Task: estimate the HSE06 ΔSCF on r²SCAN+rVV10 geometries result for a surface Al atom (bonded to 3 N, and to S of the adsorbate; 0.1 Å below the adsorbate-free surface's top heavy atom) beside intact adsorbed EtSH on clean AlN(10-10) (at a coverage of 1.08/nm²) (remark: its lab check passed, but had no case like this; at best metastable, as a reacted form is lower).
Answer: E_B(Al 2p3/2) − E_B(substrate Al 2p3/2) 0.46 eV

Task: estimate the r²SCAN ΔSCF on r²SCAN+rVV10 geometries result for an Al atom (in C3H8AlO2; bonded to 2 O, and to 3 O of the surface) of the adsorbed product of the step O-AlMe(OiPr)* + H2O → O-Al(OH)(OiPr)* + CH4 (earlier: AlMe2(OiPr) monomer binds at O-H and loses Me as CH4) on hydroxyl-covered (0001) face of alpha-Al2O3 bearing 15.3 bridged OH groups per square nanometre (at a coverage of 0.73/nm²) (remark: not checked against measurements; the product may have lower forms).
Answer: Al 2p3/2 core-level binding energy shift ΔE_B referenced to Al bonded to O and 2 C in the free Al(CH3)2(OiPr) molecule -1.69 eV, initial-state part of the Al 2p3/2 shift (relative to Al bonded to O and 2 C in gaseous AlMe2(OiPr)) -0.94 eV and final-state (screening) part of the Al 2p3/2 shift (relative to Al bonded to O and 2 C in gaseous AlMe2(OiPr)) -0.75 eV

Q: What does RPBE ΔSCF on r²SCAN+rVV10 geometries give for a surface Al atom (bonded to 6 Ru and 2 Al, and to Nb of the adsorbate; 0.3 Å below the adsorbate-free surface's top heavy atom) beside intact adsorbed NbCl5 on bare RuAl(110) (coverage 1.00 per nm²) (remark: its lab check passed, but had no case like this; at best metastable, as a reacted form is lower)?
A: The E_B(Al 2p3/2) − E_B(substrate Al 2p3/2) is -0.24 eV.